{"formula": "Ru(0001) slab with an ordered (2×2) overlayer of O adatoms in threefold hcp positions (¼ monolayer)", "case": "surface Ru atom (bonded to O and 9 Ru, and to C of the adsorbate; 1.1 Å below the adsorbate-free surface's top heavy atom; one of 2 alike) beside intact adsorbed CH3, surface concentration Γ = 0.99 nm⁻²", "xc": "r2SCAN ΔSCF on r2SCAN+rVV10 geometries", "Ru 3d5/2 core-level binding energy (CLBE, Fermi-level reference, aligned to one measured peak) [eV]": 280.15, "binding energy offset of the ruthenium 3d5/2 photoemission peak from the substrate's own peak [eV]": 0.15, "Ru 3d5/2 CLS in the initial-state approximation, relative to the substrate peak [eV]": 0.21, "relaxation contribution to the Ru 3d5/2 chemical shift with respect to the substrate peak [eV]": -0.06}
{"formula": "RuH2 on Ru/Si-terminated RuSi(110) (CsCl prototype)", "xc": "rev-vdW-DF2", "q_ads (Bader) [e]": -0.99, "work-function difference between the surface with and without the adsorbate, one adsorbate per 0.97 nm² [eV]": -0.20, "top harmonic vibrational frequency of the adsorbed species [1/cm]": 1343}
{"formula": "gaseous AlH2Cl⁺", "case": "doublet, cation of: chlorodihydridoaluminium", "xc": "ωB97X-D3(BJ)", "Hirshfeld charge on Al [e]": 0.84, "least positive hydrogen partial atomic charge (Hirshfeld) [e]": -0.03, "max. Hirshfeld charge on one H atom [e]": 0.19, "Hirshfeld charge on Cl [e]": -0.01, "Hirshfeld ρs(Al)": 0.17, "minimum Hirshfeld spin population on any H atom": 0.06}
{"formula": "P63mc ZnO containing 2.6×10²¹ cm⁻³ of Nb_Zn substitutional defects (6.25% of Zn sites)", "case": "periodic neutral impurities, r2SCAN lattice of the undoped host, spin-orbit coupling neglected", "xc": "HSE06 on r2SCAN geometries", "remark": "this method missed its lab check; the Fermi level is uncertain", "EF − EV [eV]": 4.047, "absorption-edge blueshift [eV]": 1.746}
{"formula": "amorphous SiO2 with 4.1 OH per nm²", "case": "band of the bend of OH bonded to Si (mixed with the motion of the slab's own bonds; Si-O stretch of OH bonded to Si; the 3rd highest in wavenumber of 4 such; one mode per cell) at the reacting site before the step O-H* + SiMe2(NMe2)2 → O-SiMe(NMe2)2* + CH4, 1.5 nm² cell", "xc": "r2SCAN+rVV10", "remark": "not checked against measurements; one small patch, and a learned potential made the glass; less sure, as it couples to atoms that were held", "IR intensity per cell from the dynamic dipole normal to the surface [km/mol]": 62}
{"formula": "bare Pt(111) substrate", "case": "ordered monolayer of the thiol C18H38S (R-SH → RS* + ½ H2, R = octadecyl), areal density 5 nm⁻², 1-molecule supercell", "xc": "optB88-vdW on rev-vdW-DF2 geometries", "remark": "not checked against measurements; noisy by about 0.05 eV", "φ (uncoated substrate) [eV]": 5.99}
{"formula": "the aqueous oxidation of the Si-H bond of Si(OSiH3)3-H (a cluster model of silicon's native oxide) by H2O2 with HF", "case": "3 further explicit waters, etchant at 1 mol/L, its parts already together, multistep oxidation", "xc": "r2SCAN-D4/SMD//B3LYP-D4", "remark": "this method missed its lab check", "free energy of activation ΔG_act (25 °C, max. rise from reactants or any prior minimum) [kJ mol⁻¹]": 71.2, "log10 of the per-bond transition state theory rate in s⁻¹ at 25 °C with 1 M preformed etchant complex": 0.3}
{"formula": "trigonal Te", "sg": "P3121", "case": "interstitial N", "xc": "DD-RSH-CAM", "remark": "an unsure finite-size correction; a lower state may be missing; spin-orbit coupling matters here, and is left out; this method missed its lab check", "acceptor ionization energy (0/-) [eV]": 0.18, "acceptor level (0/-) below Ec [eV]": 0.27}
{"formula": "diamond cubic Si", "case": "Ir interstitial defect, total spin moment of 0 μB in the +1 charge state and 1 μB in the 0 charge state", "xc": "HSE06", "remark": "the spin is unsure; such barriers missed their lab check, and real ones can be far lower", "Eb (Marcus), electron capture, q = +1 [eV]": 1.16, "non-radiative hole-capture barrier by Marcus theory, starting from charge state 0 [eV]": 0.08}
{"formula": "fragmentation SiCl2SiCl3(a) → SiCl3(a) + SiCl2(a) on (210)-oriented TiSi with silicon termination (axis convention b < c < a)", "xc": "rev-vdW-DF2", "remark": "this method missed its lab check; an earlier saddle may be higher", "energy barrier for the surface reaction from the adsorbed initial state [eV]": 0.53}
{"formula": "bilayer of WSSe (S-W-Se from the bottom) in AbA CbC stacking", "case": "site order: bottom to top, uppercase = anion", "xc": "rev-vdW-DF2 with spin-orbit coupling", "remark": "not checked against measurements", "VBM energy at K with the top-side vacuum level set to zero [eV]": -4.436, "proportion of the valence-band-edge state localised in layer 1 from the bottom [%]": 99, "proportion of the valence-band-edge state localised in layer 2 from the bottom [%]": 1, "conduction band minimum at 0.55 of the way along Γ–K relative to the top vacuum level [eV]": -3.646, "share of the CBM partial charge density in layer 1 from the bottom [%]": 7, "share of the CBM partial charge density in layer 2 from the bottom [%]": 93}
{"formula": "Al + Ru system (two neutral atoms in free space)", "case": "energetically lowest electronic state obtained", "xc": "scalar-relativistic r2SCAN", "gap from the lowest to the next electron configuration found with the atoms 1.5 Å apart [eV]": 0.98, "gap from the lowest to the next electron configuration found with the atoms 1.6 Å apart [eV]": 0.85, "gap from the lowest to the next electron configuration found with the atoms 1.8 Å apart [eV]": 0.33, "gap from the lowest to the next electron configuration found with the atoms 2 Å apart [eV]": 0.05}